PET-OMat-S (machine-learned potential) gives TaCu$_2$ in Fmmm a G$_{Hill}$ of 54.31 GPa, a VRH-averaged elastic modulus E of 145.7 GPa, a highest Gamma-point phonon wavenumber of the calculated cell of 209.0 1/cm, a Hill-averaged Poisson ratio of 0.341, a speed of sound (longitudinal, polycrystalline) of 4.301 km s⁻¹ and a transverse sound velocity v$_t$ of the polycrystalline aggregate of 2.113 km s⁻¹.
DFT-PBEsol predicts that CaMg$_2$Sb$_2$ in P$\bar{3}$m1 (pressure: 4 GPa) has a G$_{Hill}$ of 31.73 GPa, a VRH-averaged elastic modulus E of 80.63 GPa, a single-crystal elastic constant C11 of 103.2 GPa, a single-crystal elastic constant C12 of 43.49 GPa and a single-crystal elastic constant C13 of 37.29 GPa.
DFT-PBEsol gives CsCdSb in P63/mmc a G$_{Hill}$ of 14.34 GPa, a VRH-averaged elastic modulus E of 35.61 GPa, a single-crystal elastic constant C11 of 61.78 GPa, a single-crystal elastic constant C12 of 24.78 GPa, a single-crystal elastic constant C13 of 7.54 GPa and a single-crystal elastic constant C33 of 27.35 GPa.
PET-OMat-S (machine-learned potential) predicts that TiNbSi2As2 in P4mm has a G$_{Hill}$ of 87.97 GPa, a VRH-averaged elastic modulus E of 217.1 GPa, a single-crystal elastic constant C11 of 235.8 GPa, a single-crystal elastic constant C12 of 87.03 GPa, a single-crystal elastic constant C13 of 78.71 GPa and a single-crystal elastic constant C33 of 263.6 GPa.
Stillinger-Weber (force field) gives Zn4Te3Se in Cm a G$_{Hill}$ of 10.26 GPa, a VRH-averaged elastic modulus E of 28.57 GPa, a highest Gamma-point phonon wavenumber of the calculated cell of 300.7 1/cm, an enthalpy of mixing ΔH$_{mix}$ from the I4/m end members ZnSe and ZnTe of 4.682 meV/atom, a Hill-averaged Poisson ratio of 0.392 and a speed of sound (longitudinal, polycrystalline) of 3.678 km s⁻¹.
MACE-MPA-0 (machine-learned potential) predicts that Ba$_2$TiCuN in P4/mmm has a G$_{Hill}$ of 21.28 GPa, a VRH-averaged elastic modulus E of 54.12 GPa, a single-crystal elastic constant C11 of 73.77 GPa, a single-crystal elastic constant C12 of 8.99 GPa, a single-crystal elastic constant C13 of 14.97 GPa and a single-crystal elastic constant C33 of 151.1 GPa.
MACE-MPA-0 (machine-learned potential) predicts that BaSrPd$_2$Ga$_2$ in P$\bar{3}$m1 has a G$_{Hill}$ of 14.64 GPa, a VRH-averaged elastic modulus E of 39.64 GPa, a single-crystal elastic constant C11 of 77.41 GPa, a single-crystal elastic constant C12 of 55.26 GPa, a single-crystal elastic constant C13 of 31.53 GPa and a single-crystal elastic constant C33 of 46.38 GPa.
PET-OMat-S+D3(BJ) (machine-learned potential) predicts that AgCd$_2$GaSe$_4$ in I$\bar{4}$2m has a G$_{Hill}$ of 14.99 GPa, a VRH-averaged elastic modulus E of 41.05 GPa, a single-crystal elastic constant C11 of 65.63 GPa, a single-crystal elastic constant C12 of 48.17 GPa, a single-crystal elastic constant C13 of 46.22 GPa and a single-crystal elastic constant C33 of 60.58 GPa.